Computed values

## ZnxMg1−xSe (x = 0.9375)/Ge interface grown on GaAs(110)
HSE06 with spin–orbit coupling results
valence-band edge of Zn0.9375Mg0.0625Se above that of Ge: -1.61 eV
calculated bandgap of Zn0.9375Mg0.0625Se: 2.37 eV
calculated bandgap of Ge: 0.711 eV

## BaxCa1−xSnO3 (x = 0.5)/SrHfO3 interface grown on KTaO3(001)
a dielectric-dependent hybrid with spin–orbit coupling results
valence-band edge of Ba0.5Ca0.5SnO3 above that of SrHfO3: -0.285 eV
calculated bandgap of Ba0.5Ca0.5SnO3: 4.21 eV
calculated bandgap of SrHfO3: 6.31 eV

## GaN/In0.0625Al0.5Ga0.4375N interface grown on GaN(10−10)
HSE06 with spin–orbit coupling results
remark: this method failed a lab check: barrier for holes
valence-band edge of GaN above that of In0.0625Al0.5Ga0.4375N: 0.145 eV

## Ge/GaP0.625Sb0.375 on GaAs(110)
HSE06 with spin–orbit coupling results
valence-band edge of Ge above that of GaP0.625Sb0.375: 0.316 eV
calculated bandgap of Ge: 0.711 eV

## AlxGa1−xN (x = 0.25)/AlxGa1−xN (x = 0.0625) interface grown on GaN(10−10)
HSE06 with spin–orbit coupling results
remark: this method failed a lab check: barrier for holes
valence-band edge of Al0.25Ga0.75N above that of Al0.0625Ga0.9375N: -0.118 eV

## InxAl1−xN (x = 0.125)/AlxGa1−xN (x = 0.875) interface grown on AlN(10−10)
HSE06 with spin–orbit coupling results
remark: this method failed a lab check: barrier for holes
valence-band edge of In0.125Al0.875N above that of Al0.875Ga0.125N: 0.110 eV

## Al0.5Ga0.5N/GaN on GaN(10−10)
HSE06 with spin–orbit coupling results
remark: this method failed a lab check: barrier for holes
valence-band edge of Al0.5Ga0.5N above that of GaN: -0.253 eV

## β-(AlxGa1−x)2O3 (x = 0.625)/β-Al0.5In0.25Ga1.25O3 interface grown on β-Ga2O3(010)
a dielectric-dependent hybrid with spin–orbit coupling results
remark: this method failed a lab check: barrier for holes
valence-band edge of β-Al1.25Ga0.75O3 above that of β-Al0.5In0.25Ga1.25O3: -0.152 eV

## β-Ga2O3/β-Al0.75In0.5Ga0.75O3 interface grown on β-Ga2O3(010)
a dielectric-dependent hybrid with spin–orbit coupling results
remark: this method failed a lab check: barrier for holes
valence-band edge of β-Ga2O3 above that of β-Al0.75In0.5Ga0.75O3: -0.0537 eV

## InP/HgxCd1−xS (x = 0.25) interface grown on InP(110)
HSE06 with spin–orbit coupling results
valence-band edge of InP above that of Hg0.25Cd0.75S: 0.708 eV
calculated bandgap of InP: 1.38 eV
calculated bandgap of Hg0.25Cd0.75S: 1.60 eV

## In0.375Al0.4375Ga0.1875As0.3125Sb0.6875/Al0.625Ga0.375As0.375Sb0.625 interface grown on InAs0.375P0.625(001)
HSE06 with spin–orbit coupling results
valence-band edge of In0.375Al0.4375Ga0.1875As0.3125Sb0.6875 above that of Al0.625Ga0.375As0.375Sb0.625: 0.276 eV
calculated bandgap of In0.375Al0.4375Ga0.1875As0.3125Sb0.6875: 0.911 eV

## GaAs0.25Sb0.75/In0.1875Al0.5Ga0.3125As0.3125Sb0.6875 on InP(001)
HSE06 with spin–orbit coupling results
valence-band edge of GaAs0.25Sb0.75 above that of In0.1875Al0.5Ga0.3125As0.3125Sb0.6875: 0.229 eV
calculated bandgap of GaAs0.25Sb0.75: 0.634 eV
calculated bandgap of In0.1875Al0.5Ga0.3125As0.3125Sb0.6875: 1.19 eV